First-principles data

We ran rev-vdW-DF2 on N₂ on the Si-terminated (101̄2) surface of NbSi₂ and found that its shortest bond from adsorbate N to surface Nb is 2.21 Å and its N-N bond length within the adsorbate is 1.12 Å.